ZnCd2WN4 in Pc, monoclinic by DFT-r2SCAN → atomic volume 14.3 Å³ per atom